DFT results

At the r2SCAN+D3(BJ) level, C₂HgN₂ (I4̄2d, No. 122) shows a mean electron effective mass of 1.24 m_e.
According to rev-vdW-DF2, Ba₂CN₂H₂ (P3̄m1, No. 164) has a mean electron effective mass of 0.96 m_e.
According to rVV10, As₂SeTe₂ (R3̄m, No. 166) (remark: doubtful: the gap is so narrow that the bands may be inverted) has a mean electron effective mass of 0.07 m_e.
At the PBEsol level, WInLaO₆ (P312, No. 149) shows a mean electron effective mass of 0.74 m_e.
According to mBEEF, Ba2AlNbO6 (Fm-3m) (+2% biaxial strain in the (111) plane) (remark: doubtful: the result may have an error that comes from the set-up or the analysis) has a mean electron effective mass of 1.18 m_e.
At the HSE06 level, AuLiSr₂O₄ (P4/mmm, No. 123) shows a mean electron effective mass of 0.94 m_e.
At the PBEsol level, GeSi₅ (C222, No. 21) (+3% (001) biaxial strain, out-of-plane dimension fixed) (remark: doubtful: the gap is so narrow that the bands may be inverted) shows a mean electron effective mass of 0.27 m_e.
According to r2SCAN+D3(BJ), As7PS12 (Pm) (on the lattice of Sb7PS12) has a mean electron effective mass of 0.38 m_e.
According to vdW-DF3-opt1, Ag3P11 (Cm) (at 1.5 GPa) has a mean electron effective mass of 0.49 m_e.
At the LAK level, TiGe2SiO8 (Cmmm) shows a mean electron effective mass of 1.55 m_e.
According to rVV10, C12H4N2Se2 (P-1) has a mean electron effective mass of 1.60 m_e.
According to PBEsol, Al₅GaInP₇ (R3m, No. 160) (under biaxial strain of +1% in the (0001) plane) has a mean electron effective mass of 0.34 m_e.
At the TASK level, orthorhombic magnesium silicon nitride (-0.8% axial strain in the [001] direction) shows a mean electron effective mass of 0.38 m_e.
According to HSE06, HfGeN₂O (Cc, No. 9) (-1.5% (001) biaxial strain, out-of-plane dimension fixed) has a mean electron effective mass of 0.56 m_e.
According to PBEsol+D3(BJ), MgCs₂Si (Cmcm, No. 63) (remark: doubtful: the gap is so narrow that the bands may be inverted) has a mean electron effective mass of 0.14 m_e.
At the r2SCAN level, CaPb₂B₆O₁₂ (R3̄, No. 148) (remark: doubtful) shows a mean electron effective mass of 1.89 m_e.
At the PBEsol level, NaTaO3 (Fd-3m) shows a mean electron effective mass of 0.57 m_e.
According to rVV10, C₈H₆Cl₄ (P1̄, No. 2) (remark: doubtful) has a mean electron effective mass of 3.27 m_e.
According to LDA+SOC, Xe (xenon) (Im3̄m, No. 229) has a mean electron effective mass of 0.44 m_e.
According to r2SCAN, AgLaKFrCl₆ (F4̄3m, No. 216) has a mean electron effective mass of 0.74 m_e.
At the HSE06+D3 level, InS (indium monosulfide) (P6₃/mmc, No. 194) (pressurized to 2 GPa) shows a mean electron effective mass of 0.18 m_e. Measurements on InS (orthorhombic, Pnnm) at ambient pressure find an electron mass of 0.4 m_e.
At the PBEsol level, UBa₂Na₂O₂S₄ (P1̄, No. 2) (+2.4% axial strain in the [001] direction) (remark: doubtful) shows a mean electron effective mass of 6.31 m_e.
At the HSE06+D3 level, C₁₂H₁₀N₂Te₂ (P1, No. 1) (remark: doubtful) shows a mean electron effective mass of 2.75 m_e.
According to LDA, As2S2Se (R-3m) (on the lattice of Sc2S2Se) has a mean electron effective mass of 0.15 m_e.
According to r2SCAN, ZnCd3SeTe3 (R3m) has a mean electron effective mass of 0.10 m_e.
According to PBEsol, zircon-type ScPO4 (I41/amd) (+2.4% uniaxial strain along [100], other dimensions held) (remark: doubtful) has a mean electron effective mass of 4.13 m_e.
At the r2SCAN level, MgZn2Cl6 (C2/m) (-0.75% biaxial strain in the (001) plane) shows a mean electron effective mass of 0.47 m_e.
At the AK13 level, Ti₂ZrBa₃O₉ (Amm2, No. 38) (+1% (001) biaxial strain, out-of-plane dimension fixed) shows a mean electron effective mass of 1.16 m_e.
According to HSE06, Föppl-structure lithium peroxide (-0.75% axial strain in the [11̄00] direction) has a mean electron effective mass of 0.83 m_e.
According to HSE06, PbV₂O₆ (lead metavanadate) (P3̄1m, No. 162) (remark: doubtful) has a mean electron effective mass of 1.72 m_e.
According to r2SCAN, ZnCd₂MgTe₄ (P4̄2m, No. 111) has a mean electron effective mass of 0.13 m_e.
At the r2SCAN+D4 level, 2H-gallium arsenide (sheared by +5.4% between the [0001] and [11̄00] axes) shows a mean electron effective mass of 0.06 m_e. Experimentally, unstrained GaAs (F-43m) has an electron mass of 0.07 m_e (band edge).